## AsI3, sheet
PW91 results
electron affinity: 3.92 eV

## SnGeSe2, atomically thin sheet, biaxially strained in plane by +2.4%
rev-vdW-DF2 results
electron affinity: 4.10 eV

## GeS, atomically thin sheet
HSEsol results
electron affinity: 3.22 eV

## CdPSe3, atomically thin sheet, biaxially strained in plane by +2%
PBEsol results
electron affinity: 4.49 eV